Computed values

According to HSE06, Ru2SbS3 (C2/m) has a theoretical bandgap energy of 0.37 eV.

According to r2SCAN, LiInTe2 (I4/mcm) has a theoretical bandgap energy of 0.87 eV. In the lab, LiInTe2 (chalcopyrite, I-42d) shows a band gap of 1.46 eV.

At the r2SCAN+rVV10 level, KMnS2 (C2/c) shows a theoretical bandgap energy of 0.58 eV.

At the DD-r2SCANH with spin-orbit coupling level, rhombohedral indium zinc sulfide (No. 160) shows a theoretical bandgap energy of 1.35 eV. Measurements on it find a band gap of 2.86 eV (300 K, direct, allowed, optical).

At the HSE06 level, aluminium orthoborate (AlBO3) (No. 148) shows a theoretical bandgap energy of 7.22 eV.

At the r2SCAN+rVV10 level, Rb5Sc3Mo2S10 (No. 12) shows a theoretical bandgap energy of 1.47 eV.

According to r2SCAN, NaB2F7 (No. 8) has a theoretical bandgap energy of 8.85 eV.

At the DD-r2SCANH level, CaSO4 (I41/amd) shows a theoretical bandgap energy of 10.48 eV.

According to r2SCAN, RbOCN (P4mm) has a theoretical bandgap energy of 4.73 eV.

At the r2SCAN level, Ca2CuZn (Amm2) shows a theoretical bandgap energy of 0.00 eV.

According to HSE06, RbNaPtC2 (No. 164) has a theoretical bandgap energy of 1.05 eV.

According to PBE, SmAgPb (No. 186) (remark: 4f levels left out) has a theoretical bandgap energy of 0.00 eV.